Simulation summary

With HSE06+BSE, we obtain for RbAuO2 in C2/m (on the lattice of KAuO2) a binding energy of the lowest direct exciton of 1.895 eV.

With HSE06+BSE, we obtain for CsRbSrS2O8 in R3m a binding energy of the lowest direct exciton of 1.103 eV and a refractive index at 589 nm with excitons of 1.689.

With HSE06+BSE, we obtain for RbScC2S2O4 in P-1 a binding energy of the lowest direct exciton of 1.374 eV and an energy of the lowest bright exciton of 2.845 eV.

Calculations on AgCl4Li3 in R3m with G0W0+BSE yield a binding energy of the lowest direct exciton of 1.169 eV, an energy of the lowest bright exciton of 4.375 eV and a refractive index at 589 nm with excitons of 1.677.